Simulation summary

tausonite (SrTiO3), Sb_Ti center; r2SCAN meta-GGA; Q_Bader(Sb), q = +1 3.14 e
pre-reaction complex of the gas-phase reaction Si(OCH3)3(CH2CH2CH3) + Si(O)(OSiH3)3 → Si(OCH3)3(CH2CHCH3) + Si(OH)(OSiH3)3, doublet; second reactant: a molecular model of a non-bridging oxygen, which is an Si-O radical; surface modeled: silica; PBE0-D3(BJ)//ωB97X-D3(BJ) (remark: not checked against measurements); relative enthalpy ΔH at 298 K (isolated reactants taken as zero) -41.9 kJ mol⁻¹
alpha-Al2O3 in R-3c, In_Al center, charge state -2, off-center In, free-carrier scattering neglected, defect concentration 1×10²⁰ cm⁻³, directionally averaged; HSE06 (partly with r2SCAN force constants) + T-matrix and Boltzmann transport (remark: the same calculation in r2SCAN missed its lab check on dopants that give free carriers; may not be converged in the phonon mesh); κL (300 K, defect mass perturbation only) 29.0 W/mK
amorphous In-Ga mixed oxide with a molar In-to-Ga ratio of 2:1, In atom (bonded to 6 O at 2.08 to 2.35 Å) (the higher in coupling of 2 such), defect-free, melt-quenched sample 2; LAK on r2SCAN geometries (remark: such values missed their lab check, which had only other elements; a learned potential made the glass); indium-115 quadrupolar coupling C_Q 196 MHz
hexagonal aluminum nitride (AlN) in P63mc, cleavage along the (01-12) plane, wurtzite structure, a corrugated cut whose sides interlock by 0.61 Å, with N outermost on both sides; HSE06 on r2SCAN geometries (remark: not checked against measurements; may depend on the slab's thickness); relaxed work of separation W_sep in the 1×1 surface cell (both surfaces combined) 7.54 J/m2
cubic ruthenium silicide (RuSi) in Pm-3m, Si_i center; PBEsol + transition-state theory with r2SCAN vibrations (remark: the same calculation in r2SCAN missed its lab check on diffusion in compounds; a lower path may exist); lg D of the migrating defect, D in cm² s⁻¹, 300 °C -3.6
gas-phase dissociative electron attachment e⁻ + MgCl(OMe) → Mg(OMe)⁻ + Cl; PBE0-D3(BJ)//ωB97X-D3(BJ) (remark: not checked against measurements); thermodynamic threshold (T = 0 K) 3.48 eV
the gas-phase reaction SnMe4 + HF → SnMe3F + CH4; transition-state theory on r2SCAN-D4//PBE0-D3(BJ) (remark: not checked against measurements; the barrier from the reactants' complex may be much higher); log10(k′/s⁻¹), with k′ the pseudo-first-order rate constant at 100 Pa co-reactant and 200 °C -3.6; log10(k′/s⁻¹), with k′ the pseudo-first-order rate constant at 100 Pa co-reactant and 300 °C -2.4; log10(k′/s⁻¹), with k′ the pseudo-first-order rate constant at 100 Pa co-reactant and 400 °C -1.5
amorphous Ga2O3, O atom (bonded to 3 Ga at 1.84 to 2.01 Å), defect-free, melt-quenched sample 2; r2SCAN meta-GGA (remark: such values missed their lab check; a learned potential made the glass; the sign means little, as η is near 1); electric quadrupole coupling constant C_Q of the O-17 nucleus 4.81 MHz; EFG asymmetry parameter η 0.97
layer of adsorbed SiCl on Si-terminated hexagonal MoSi2(10-11), 1.07 nm² of surface per periodic cell; rev-vdW-DF2 (remark: not checked against measurements); mean energy of formation per adspecies at a surface density of 8.4 nm⁻², relative to SiH4(g), HCl(g) and H2(g) -1.30 eV; mean energy of formation per adspecies at a surface density of 9.4 nm⁻², relative to SiH4(g), HCl(g) and H2(g) -1.15 eV; mean energy of formation per adspecies at a surface density of 10.3 nm⁻², relative to SiH4(g), HCl(g) and H2(g) -1.01 eV
the gas-phase reaction Mo(iPr-amd)3 → Mo(iPr-amd)2 + iPr-amd, iPr-amd: N,N'-diisopropylacetamidinato; PBE0-D3(BJ); r_min(Mo–N), leaving ligand, reactant 2.177 angstrom; maximum Mo–N bond distance to the dissociating ligand in the undissociated reactant 2.185 angstrom; sum of Wiberg-Mayer bond orders to the leaving ligand 0.89; QTAIM charge of the leaving ligand in the reactant -0.62 e; electronic bond dissociation energy without fragment relaxation 517 kJ mol⁻¹
tetragonal BaTiO3, F_i center; DD-RSH-CAM (remark: the perfect host is probably unstable at 0 K; the guest may have taken a host atom's site; this charge state isn't settled); d_min(F–Ti), q = +3 2.13 angstrom
BCl2 adsorbed on the Cu(111) surface; r2SCAN+rVV10//rev-vdW-DF2 (remark: the same calculation in rev-vdW-DF2 missed its lab check); formation energy (gas-phase references: HCl, BH3, H2) -2.18 eV
gas-phase dissociative ionization e⁻ + Rh(MeCp)(CO) → Rh(MeCp) + CO⁺ + 2 e⁻; r2SCAN-D4//ωB97X-D3(BJ) (remark: not checked against measurements; a ground state's spin is unsure); thermodynamic threshold (T = 0 K) 16.26 eV
amorphous SiO2 with 4.1 OH/nm², band of the Si-O stretch of OH bonded to Si (mixed with the motion of the slab's own bonds; 3 modes per cell) at the reacting site before the step O-H* + SiMe3Cl → O-SiMe3* + HCl, cell covering 1.5 square nanometres; r2SCAN+rVV10 (remark: such values missed their lab check in r2SCAN+rVV10; one small patch, and a learned potential made the glass); intensity-weighted ⟨ν̃_harm⟩ 955 1/cm; harmonic wavenumber after deuteration (H → D) 946 1/cm
C14 Laves phase ScRe2, after r2SCAN structural relaxation; HSE06 + Boltzmann transport with a constant mean free path (remark: the same calculation in r2SCAN missed its lab check; the mean Hall coefficient's sign depends on the scattering that is assumed); initial slope dρ_H/dB of the ordinary Hall resistivity for B ∥ a at 295 K (negative if electron-like) -1.86 ×10⁻¹⁰ m³/C; ordinary weak-field Hall coefficient at 295 K with the field along the c axis (negative for electron-like carriers) 1.47 ×10⁻¹⁰ m³/C; ordinary RH at 295 K (low-field limit, directional average, negative if electron-like) -0.751 ×10⁻¹⁰ m³/C